Simulation summary

With r2SCAN, we obtain for a (221)-oriented surface of Pt3Ni5 (space group Cmmm, #65) (Pt3Ni5 termination above Pt3Ni5) a Δz of surface Pt (positive away from the slab center) of 0.01 Å and a Δz of surface Ni (positive away from the slab center) of -0.04 Å.
With r2SCAN, we obtain for a (111)-oriented surface of L21 SnCuNi2 (half a layer of Cu termination above Ni) a Δz of surface Cu (positive away from the slab center) of -0.28 Å.
Calculations on a (0001)-oriented surface of molybdenum sulfide selenide (space group P-3m1, #164) (Se termination above Mo) with r2SCAN+rVV10 yield a Δz of surface Se (positive away from the slab center) of 0.01 Å.
With r2SCAN, we obtain for a (101)-oriented surface of Fe2Ba3O5Te (space group P4/mmm, #123) (half a layer of BaTe termination above O) a Δz of surface Te (positive away from the slab center) of 0.02 Å and a Δz of surface Ba (positive away from the slab center) of -0.29 Å.
Calculations on a (01-1)-oriented surface of C10H18Cu2N4O10 (space group P-1, #2) (H termination above H, half a layer of H and N) with r2SCAN+rVV10 yield a Δz of surface H (positive away from the slab center) of -0.79 Å.
Calculations on the (100) surface of L10 CuAu (space group P4/mmm) (ending in half a plane of Au over Cu) with r2SCAN yield a Δz of surface Au (positive away from the slab center) of -0.08 Å.
Calculations on a (100)-oriented surface of In9Ni4Y11 (space group Cmmm, #65) (half a layer of Y termination above Y) with r2SCAN yield a Δz of surface Y (positive away from the slab center) of -0.16 Å.
With r2SCAN, we obtain for a (010)-oriented surface of strontium fluoroberyllate (space group P21/c, #14) (SrF termination above F) a Δz of surface F (positive away from the slab center) of -0.18 Å and a Δz of surface Sr (positive away from the slab center) of -0.37 Å.
With r2SCAN+rVV10, we obtain for a (001)-oriented surface of Bi2GaLa7N2 (space group I4/mmm, #139) (La termination above Bi) a Δz of surface La (positive away from the slab center) of -0.09 Å.
Calculations on a (01-12)-oriented surface of Cr2PbK2O8 (space group R-3m, #166) (O termination above K) with r2SCAN yield a Δz of surface O (positive away from the slab center) of 0.08 Å.
Calculations on a (31-2)-oriented surface of Sc4GeTe4 (space group C2/m, #12) (Sc termination above Sc2GeTe4) with r2SCAN+rVV10 yield a Δz of surface Sc (positive away from the slab center) of -0.25 Å.
With r2SCAN, we obtain for a (10-14)-oriented surface of smithsonite (zinc carbonate) (O termination above ZnCO) a Δz of surface O (positive away from the slab center) of -0.03 Å.
Calculations on a (011)-oriented surface of Ba2CdH6P4O16 (space group P21/c, #14) (BaHO2 termination above HO) with r2SCAN yield a Δz of surface O (positive away from the slab center) of -0.02 Å, a Δz of surface H (positive away from the slab center) of -0.98 Å and a Δz of surface Ba (positive away from the slab center) of -0.29 Å.
Calculations on a (11-20)-oriented surface of barium hexafluorogermanate (space group R-3, #148) (F termination above F and F) with r2SCAN yield a Δz of surface F (positive away from the slab center) of -0.02 Å.
Calculations on a (10-2)-oriented surface of CsCN5 (space group P21/c, #14) (half a layer of N termination above N) with r2SCAN yield a Δz of surface N (positive away from the slab center) of 0.25 Å.
With r2SCAN+rVV10, we obtain for a (100)-oriented surface of Ga7InSb8 (space group F-43m, #216) (half a layer of Ga termination above 4 Sb) a Δz of surface Ga (positive away from the slab center) of -1.32 Å.